At the LDA (VWN) level, tetragonal NbAl<sub>2</sub>Mn<sub>3</sub> [P4/mmm, no. 123] shows a density of states within about 0.2 eV of the Fermi level of 1.074 states/eV per atom and a spin polarisation near the Fermi level of -50.29 %.

According to r2SCAN, La2Rh3Au [R-3m] (on the lattice of La2Rh3Ni) has a resistivity at 300 K of 36.3 μΩ cm.

According to HSE06, cubic Pb<sub>2</sub>AlNbO<sub>6</sub> [Fm-3m, no. 225] has a volume of 12.0 Å³ per atom.

At the PBEsol level, triclinic AgPbBr<sub>3</sub> [P1, no. 1] shows a highest zone-centre vibration of the computed cell of 157.6 cm⁻¹.

At the PBEsol level, NbGaCl6 [R-3] shows a lowest optical phonon at the zone centre (negative if imaginary) of 37.03 cm⁻¹.

According to LAK, YScAlN3 [P3m1] (+0.8% uniaxial strain along [1-100]) has an energy relative to the unstrained cell of 0.605 meV/atom and a uniaxial stress, positive in tension of 2.016 GPa.

At the PBEsol level, rhombohedral MgCdCu<sub>2</sub>O<sub>4</sub> [R3m, no. 160] shows a density of states within about 0.2 eV of the Fermi level of 0.610 states/eV per atom, a spin polarisation near the Fermi level of -20.52 % and a largest spin moment on one atom of 0.409 μB.

According to r2SCAN, NaYSSe [R3m] has a mean electron mass of 0.54 electron masses.

According to PET-OMAD-S (machine-learned potential), orthorhombic SnSSe [I2<sub>1</sub>2<sub>1</sub>2<sub>1</sub>, no. 24] has a volume of 28.8 Å³ per atom.

According to r2SCAN, monoclinic Pb<sub>2</sub>ZrTiO<sub>6</sub> [Cm, no. 8] (-1.5% (010) biaxial strain) (remark: without LO-TO splitting) has a top optical phonon of 756 cm⁻¹.

According to PBE0, rhombohedral ScAs<sub>3</sub>Se<sub>2</sub>Te<sub>4</sub> [R3m, no. 160] has a computed band gap of 1.38 eV.

At the PBEsol level, trigonal HgZn<sub>3</sub>Se<sub>3</sub>Te [P3m1, no. 156] (remark: without LO-TO splitting) shows a top optical phonon of 225 cm⁻¹.

At the HLE16 level, cubic ordered Mg<sub>0.75</sub>Zn<sub>0.25</sub>Te [P-43m, no. 215] shows a computed smallest direct gap of 2.833 eV.

At the r2SCAN level, orthorhombic Al<sub>5</sub>PAsSb<sub>3</sub> [Imm2, no. 44] (at 2 gigapascals) shows a lowest optical phonon at the zone centre (negative if imaginary) of 56.77 cm⁻¹.

At the r2SCAN-L level, monoclinic MgZn<sub>4</sub>Se<sub>3</sub>Te<sub>2</sub> [Cm, no. 8] (+2% (001) biaxial strain) shows a computed smallest direct gap of 1.554 eV.

At the OFR2 level, Ta5Mo3 [Pmm2] shows a volume of 16.8 Å³ per atom.